## gas-phase reaction VO(OiPr)3 + H2O → VO(OH)(OiPr)2 + iPrOH
transition-state theory on CCSD(T)//PBE0-D3(BJ) results
remark: not checked against measurements; the barrier from the reactants' complex may be much higher
log10(k′/s⁻¹), with k′ the pseudo-first-order rate constant at 100 Pa co-reactant and 200 °C: -2.9
log10(k′/s⁻¹), with k′ the pseudo-first-order rate constant at 100 Pa co-reactant and 300 °C: -1.9
log10(k′/s⁻¹), with k′ the pseudo-first-order rate constant at 100 Pa co-reactant and 400 °C: -1.2

## InGaZnO4 (amorphous), O atom (bonded to 2 In and 1 Zn; 3.44 Å from the defect) at interstitial H (charge -1; as H on metal; nearest metals In at 1.7 Å, Ga at 2.4 Å, In at 2.6 Å, In at 3.1 Å and In at 3.2 Å)
LAK on r2SCAN geometries results
remark: such values missed their lab check; a learned potential made the glass; usually not the lowest form at this charge
C_Q(¹⁷O): 3.21 MHz

## electron-attachment-induced CO loss from gas-phase FeH2(CO)2 giving FeH2(CO)⁻
B2GP-PLYP-D3(BJ)//ωB97X-D3(BJ) results
remark: not checked against measurements; spin-contaminated
0 K thermochemical limit for the reaction: 0.28 eV

## CH2C(C)C(C)CHO/Ru(0001)
r2SCAN+rVV10//rev-vdW-DF2 results
remark: the same calculation in rev-vdW-DF2 missed its lab check
formation energy E_f with respect to gaseous CH4, H2O and H2: 6.86 eV

## gallium zinc oxide (amorphous, 1 Ga per 5 Zn), Zn atom (bonded to 5 O; 3.25 Å from the defect) at interstitial H (charge +1; as a hydroxyl; nearest metals Zn at 2.4 Å, Zn at 2.4 Å, Zn at 2.6 Å, Zn at 2.8 Å and Zn at 2.8 Å)
r²SCAN results
remark: not checked against measurements; a learned potential made the glass; includes a lasting rearrangement of the glass; without the cell's charged background, about 0.2 eV higher per unit of positive charge; with the core hole its sign may differ
initial-state Zn 1s core-level binding energy shift relative to the Zn average in the defect-free film: -0.17 eV
defect-induced initial-state shift in the Zn 1s binding energy of the same atom: -0.05 eV

## indium gallium oxide (amorphous, 3 In per 1 Ga), Ga atom (bonded to 4 O; 2.76 Å from the defect) at interstitial H (charge -1; as a hydroxyl; nearest metals In at 2.6 Å, Ga at 2.8 Å, Ga at 2.8 Å, In at 2.9 Å and Ga at 3.0 Å)
r²SCAN results
remark: such values missed their lab check; a learned potential made the glass; it may ionize in a larger cell; metals trap two of the electrons, and in HSE06 such forms are almost never as stable as charge +1
quadrupole interaction constant C_Q of the ⁷¹Ga nucleus: 18.3 MHz
quadrupole asymmetry parameter η: 0.10

## AlEt3 adsorbed on bare Ge(100), with buckled dimers (p(2×2)), coverage 0.78 per nm², intact
r2SCAN+rVV10 results
remark: at best metastable, as a reacted form is lower in r2SCAN+rVV10
adsorbate net charge from Bader analysis: 0.06 e
ΔE_vac on adsorption: 0.00 eV

## gas-phase ion-pair formation e⁻ + Mg(NH2)(NEtMe) → Mg(NEtMe)⁺ (rearranged) + NH2⁻ + e⁻
B2GP-PLYP-D3(BJ)//ωB97X-D3(BJ) results
remark: not checked against measurements
0 K thermochemical limit for the reaction: 9.55 eV

## low quartz (O2Si), boron at the silicon position complexed with carbon at the oxygen position, in its lowest form at each charge
HSE results
remark: the supercell may bias an open shell's anisotropy; not checked against measurements
thermodynamic transition level ε(+1/0) relative to the valence band maximum at a hydrostatic volumetric strain of -1.5%: 3.412 eV
thermodynamic transition level ε(+1/0) relative to the valence band maximum at a hydrostatic volumetric strain of +1.5%: 3.372 eV
(+1/0) charge transition level above the VBM at -2% biaxial strain in the (001) plane: 3.443 eV
(+1/0) charge transition level above the VBM at +2% biaxial strain in the (001) plane: 3.345 eV
(+1/0) charge transition level above the VBM at -1% strain under uniaxial stress along [100], most favorable defect orientation: 3.415 eV
(+1/0) charge transition level above the VBM at +1% strain under uniaxial stress along [100], most favorable defect orientation: 3.376 eV

## F in place of one Si atom in the top plane of the Mo/Si-terminated tetragonal MoSi2(110) surface, F relaxes off the site
BEEF-vdW on rescaled rev-vdW-DF2 geometries results
remark: the same calculation in rev-vdW-DF2 missed its lab check on pure metals
E_sub (F from HF(g) − ½H2(g), Si to Si(s)): -0.01 eV
segregation energy relative to the equivalent site 4.5 Å below the surface (negative if this site is favored): -3.50 eV

## gaseous GaCp, name: (cyclopentadienyl)gallium
r2SCAN-D4//ωB97X-D3(BJ) results
remark: not checked against measurements
ionisation energy (vertical): 8.79 eV
adiabatic ionization potential: 8.22 eV

## elementary step CH2NH* → CH2N* + H* on the Si-terminated (210) surface of TiSi (cell with b < c < a)
rev-vdW-DF2 results
remark: not checked against measurements
reaction energy with each species adsorbed separately: -0.32 eV

## Si(001)-(2×1) with all other surface sites capped by H, reaction Ge2H6(g) → GeH3* + GeH3* (dissociative adsorption) at neighbouring atoms of two dimers in one row (bare Si and bare Si), 2.36 nm² cell
RPBE//r2SCAN+rVV10 results
remark: not checked against measurements
adsorption energy before reaction, E(adsorbed) − E(separated): 0.33 eV
energy change on going from the separated reactants to the product: -2.05 eV

## surface reaction Al(N(CH3)2)Cl(ads) → AlCl(ads) + N(CH3)2(ads) on CoAl(110) with Al/Co termination
r2SCAN+rVV10//rev-vdW-DF2 results
remark: the same calculation in rev-vdW-DF2 missed its lab check; the slab's lower magnetic state isn't used
activation energy from the adsorbed reactant: 0.40 eV

## free pair of neutral nitrogen and calcium atoms, lowest electronic state found, head-on collision, by centre-of-mass energy
scalar-relativistic CCSD(T) results
remark: not checked against measurements; less sure, as one determinant describes the pair poorly
r_min at 30 eV: 0.958 Å

## the reaction SiH3Cl* → SiH3* + Cl* on Ru/Si-terminated CsCl-type RuSi(110)
rev-vdW-DF2 results
remark: the saddle has no imaginary mode on a rigid slab; it probably has a faster way to split
length of the breaking Si-Cl bond in the transition state: 2.86 Å
net atomic Bader charges summed over the adsorbate in the transition state: -0.21 e
zero-point vibrational energy correction to the forward reaction barrier: -0.06 eV

## P21/c-phase Hf0.5Zr0.5O2 doped with scandium (6.25% of cations), with oxygen vacancies on 1.56% of oxygen sites for charge compensation and on another 1.56% without compensation, stress-free, one quasi-random Hf15Zr15Sc2O62 cell
LDA results
remark: not checked against measurements
mean static dielectric constant at fixed strain: 18.3
tr(ε∞)/3: 5.31
minimum principal static dielectric constant (clamped, constant strain): 15.3
intermediate principal clamped static permittivity ε^S: 19.0
largest principal low-frequency dielectric constant, clamped (fixed strain): 20.6

## β-Si3N4(0001) with 6.0 NH2 and 6.0 NH per nm², band of the symmetric N-H stretch of weakly hydrogen-bonded NH2 bonded to Si (5 modes per cell) at the reacting site before the step N-H* + Hf(NEtMe)4 → N-Hf(NEtMe)3* + HNEtMe, 1.5 nm² cell
rev-vdW-DF2 results
remark: not checked against measurements
IIR per cell (E ⊥ surface): 0.1 km/mol

## CH3Cl(ad) → CH3(ad) + Cl(ad) on β-Mo2N(001) (Mo/N-terminated)
optB88-vdW//rev-vdW-DF2 results
remark: not checked against measurements
reaction energy with each species adsorbed separately: -1.85 eV

## water attack in the aqueous phase that breaks the Si–Si bond of SiHF-Si on a (100)-type edge of a ten-atom silicon cage passivated with hydrogen, 3 further explicit waters, in pure water, associative path
ωB97M-V/SMD//B3LYP-D4 results
remark: this method missed its lab check; the change with temperature is unreliable
activation free energy at 80 °C (largest rise from the reactants or any earlier minimum): 82.0 kJ mol⁻¹
log10(k_Eyring/s⁻¹) per bond at 80 °C in pure water: 0.7
activation free energy at 160 °C (largest rise from the reactants or any earlier minimum): 95.5 kJ mol⁻¹
log10(k_Eyring/s⁻¹) per bond at 160 °C in pure water: 1.4

## Si(001) with an overlayer of Si3N4, N atom (bonded to 3 Si at 1.75 to 1.79 Å; 2.9 Å from the defect's centre; 2.9 Å into the amorphous Si3N4 from the interface) at interstitial H (charge +1; 1.5 Å into the amorphous Si3N4 from the interface) in a stack
HSE06 ΔSCF results
remark: atoms' shifts narrowly missed their lab check; one small model of the interface
defect-induced shift in the N 1s binding energy of the same atom: 0.85 eV

## zinc blende Al0.67Sc0.33N with La on 12.5% of the cation sites, stress-free, one quasi-random Al26Sc16La6N48 cell
r2SCAN+rVV10 results
mean Bader charge on Al atoms: 2.47 e
mean Bader charge on Sc atoms: 1.86 e
mean Bader charge on La atoms: 1.78 e
mean Bader charge on N atoms: -2.18 e

## the second transition state in the aqueous cleavage of the Ge-Si bond of Ge(SiH3)F2-SiH3 (a cluster model of SiGe) by water, 3 further explicit waters, in pure water, direct path with no adduct; at this point: 2 H transfers
ωB97M-V/SMD//B3LYP-D4 results
IAO atomic charge at the Ge centre: 1.42 e
leaving Si atom charge (IAO): -0.22 e

## substitutional nitrogen impurity (N_O) in an amorphous oxide of In and Ga in the atomic ratio 2:1, mean over sites
HSE results
remark: a learned potential made the glass; not checked against measurements, and a related check on crystals missed; a single hole may be bound too weakly
(+/0) donor level below the conduction band: 0.55 eV
(0/−) acceptor level below the conduction band: 0.56 eV
(+/0) donor level above the valence band: 1.90 eV
(0/−) acceptor level above the valence band: 1.89 eV